Ti4Nb4Zn (I4/mmm), (100) surface, 4.7 Å film by PBEsol → surface formation energy 2.23 J m⁻²
Ge3Si2C (P3m1), (11-20) face, 3.7 Å film by PET-OMAD-S (machine-learned potential) → surface formation energy 0.81 J m⁻²
A-type Y2O3, (10-11) face, 5.5 Å film by HISS → E_vac − E_VBM 4.07 eV
La2Pt2In (P4/mbm) by PBEsol → average volume per atom 23.9 A^3/atom
ordered Mg0.25Cd0.25Zn0.5O (P2/m), Cd_{Mg}^0, 32-atom cell, from the pure elements by PBEsol → defect formation enthalpy ΔHf 3.32 eV
NaAuO2 (P21/m), K_{Na}, 1 in 8 by PBE0@PBE → theoretical maximum bandgap in the neighbourhood of the Fermi energy 3.637 eV, theoretical HOMO-LUMO gap 3.637 eV
Mg3La2Pd2 (C2/m), (1 0 0) face, 14.4 Å film by HSE06 (remark: doubtful: it includes the strain energy of another functional's geometry) → surface formation energy 1.00 J m⁻²
CoNi7 (Fm-3m), neutral Ni vacancy (next to 12 Ni), 32-atom cell, Ni-rich by r²SCAN (remark: doubtful: it includes the strain energy of another functional's geometry) → defect formation enthalpy ΔHf 1.46 eV
RuRhPt2Al4 (P4mm), Au_{Ru}, 1 in 4 by HSE06 (remark: doubtful: it includes the strain energy of another functional's geometry) → ΔE_sub 2.03 eV
Sn4Ge3C (Cm) by LDA → N(E) within ~0.4 eV of EF 0.131 states/eV per atom
Zn2Al3MnS8 (R-3m) by PBEsol → N(E) within ~0.4 eV of EF 0.241 states/eV per atom, spin polarization around the Fermi energy -67.79 %, maximum local spin moment 2.065 μB
chalcopyrite CuAlSe2, Te_{Al}, 1 in 8 by AM05 (remark: doubtful: it includes the strain energy of another functional's geometry) → ΔE_sub 3.36 eV